{"compound": "gaseous SeCl(OtBu)⁺", "system": "doublet, cation of: (tert-butoxo)chloroselenium", "method": "ωB97X-D3(BJ)", "remark": "the ion is at best metastable", "net atomic charge of selenium in the Hirshfeld scheme [e]": 0.63, "net atomic charge of chlorine in the Hirshfeld scheme [e]": 0.10, "OtBu Hirshfeld charge [e]": 0.27, "Hirshfeld spin population on the Se atom": 0.64, "Hirshfeld spin population on the Cl atom": 0.13, "tert-butoxo ligand spin population (Hirshfeld analysis)": 0.23}
{"compound": "gaseous Se(NH2)(NHtBu)⁺", "system": "doublet, cation of: amido(tert-butylamido)selenium", "method": "ωB97X-D3(BJ)", "remark": "the ion is at best metastable", "net atomic charge of selenium in the Hirshfeld scheme [e]": 0.47, "net charge on the amido ligand from Hirshfeld population analysis [e]": 0.11, "Hirshfeld population charge on the tert-butylamido ligand [e]": 0.42, "Hirshfeld spin population on the Se atom": 0.45, "Hirshfeld spin population of the amido group": 0.03, "Hirshfeld spin population of the NHtBu ligand": 0.52}